Calculated properties

LDA gives a neutral In vacancy in Rh2ZnIn2 (space group P4/mbm) (30-atom cell) a density of states within about 0.4 eV of the Fermi level of 0.366 states/eV per atom.
HSE12s predicts that a zirconium dopant on a hafnium site in trigonal HfTa5C6 (space group P-3m1) (on 1 of 4 sublattice sites) has a density of states within about 0.4 eV of the Fermi level of 0.251 states/eV per atom.
r²SCAN gives trigonal Ba2Pt4InSn (space group P-3m1) a lattice constant a of 4.624 Å and a lattice constant c of 11.20 Å.
r²SCAN predicts that a gallium dopant on a magnesium site in trigonal Ca2MgO3 (space group P-3m1) (on 1 of 4 sublattice sites) has a substitution energy of 4.2 eV.
HISS+SOC gives CdAtCl (space group C2) (remark: doubtful: it includes the strain energy of another functional's geometry) an energy of mixing from CdAt2 and CdCl2 in the I-42d structure of 12.89 meV/atom.
LDA predicts that the (100) surface of PtAu3 (space group I4/mmm) (4.1 Å film) has a density of states within about 0.2 eV of the Fermi level of 0.600 states/eV per atom.
HSE12 gives the (100) surface of LaRu2GeSi (space group I4mm) (8.5 Å film) a density of states within about 0.2 eV of the Fermi level of 0.579 states/eV per atom.
LDA predicts that monoclinic Ag4Sn2Se5 (space group C2/m) has a density of states within about 0.4 eV of the Fermi level of 0.457 states/eV per atom.
optPBE-vdW predicts that a (010)-oriented monoclinic In3Ga2PAs4 surface (space group Cm) (d_slab = 8.3 Å) has an electron affinity of 4.2 eV.
r²SCAN predicts that a neutral interstitial hydrogen atom in hexagonal SrPtSb (space group P-6m2) (cell size N_atoms = 24) has a largest shift of a host atom of 0.432 Å.
vdW-DF-C09 gives a calcium dopant on a niobium site in trigonal LiNbO3 (on 1 of 8 sublattice sites) a computed widest gap near the Fermi level of 2.701 eV and a computed gap between filled and empty levels of 0.344 eV. Measurements on undoped LiNbO3 (ferroelectric, R3c) find an optical gap of 3.78 eV (direct, optical absorption).
PBEsol predicts that a (001)-oriented triclinic V2Se3 surface (space group P-1) (d_slab = 7.8 Å) (remark: not the ground state) has a net magnetic moment of 0.2 μB/atom.